DFT results

formula & symmetry & functional & ε1 at 633 nm & Im(ε) at 633 nm \\
\hline
YPd4Ga2Al & #166 & r2SCAN & -11 & 7.4 \\